HSE run on 2H-AlN, nitrogen vacancy defect, charge +2, spin 1/2, about C3v symmetry, nucleus: Al with 4 N at 1.87 to 1.92 Å, 2.97 Å from the atom with the most spin, mean of 6 alike (remark: the sign means little, as η is near 1) finished: e²qQ/h of ²⁷Al = 3.19 MHz, asymmetry parameter of the electric-field-gradient (EFG) tensor = 0.97
HSE06 (partly with r2SCAN force constants) + T-matrix and Boltzmann transport run on zinc-blende AlAs (No. 216), silicon at an interstitial site, charge state +2, free-carrier scattering neglected, defect concentration 1 × 10²⁰ cm⁻³ (remark: the same calculation in r2SCAN missed its lab check on dopants that give free carriers; the defect's scattering is probably a little low) finished: mean phonon scattering rate at 0.5 THz due solely to defect-induced IFC changes = 0.040 ns⁻¹, mean phonon scattering rate at 1 THz due solely to defect-induced IFC changes = 1.1 ns⁻¹, mean phonon scattering rate at 1.5 THz due solely to defect-induced IFC changes = 31 ns⁻¹, mean phonon scattering rate at 2 THz due solely to defect-induced IFC changes = 170 ns⁻¹, mean phonon scattering rate at 3 THz due solely to defect-induced IFC changes = 86 ns⁻¹, mean phonon scattering rate at 4 THz due solely to defect-induced IFC changes = 75 ns⁻¹
scalar-relativistic r2SCAN run on an isolated pair of neutral He and As atoms, lowest electronic state found, classical scattering by the repulsive part of the potential, by centre-of-mass energy (remark: not checked against measurements) finished: transport cross-section σtr at E = 100 eV = 1.37 Å², transport cross-section σtr at E = 300 eV = 0.659 Å², transport cross-section σtr at E = 1000 eV = 0.247 Å², transport cross-section σtr at E = 3000 eV = 0.0892 Å²
CCSD(T)//ωB97X-D3(BJ) run on gas-phase dissociative ionization e⁻ + AlH(nPr) → Al(nPr) + H⁺ + 2 e⁻ (remark: not checked against measurements) finished: thermochemical threshold at 0 K = 15.58 eV